Simulation summary

RPBE ΔSCF on r2SCAN+rVV10 geometries run on bare Mo(110), surface Mo atom (bonded to 10 Mo, and to Cl and Mo of the adsorbate; 0.1 Å above the adsorbate-free surface's top heavy atom; one of 2 alike) beside the adsorbed product of the step MoCl3* → MoCl2* + Cl* (earlier: MoCl5 dissociates at its bond to Cl, then the fragment gives Cl to the face), coverage 0.89 per nm² (remark: its lab check passed, but had no case like this; the product may have lower forms) finished: core-level Mo 3d5/2 binding energy (from the Fermi level, calibrated to one measured line) = 227.89 eV, core-level Mo 3d5/2 binding-energy shift (relative to the substrate's own line) = -0.01 eV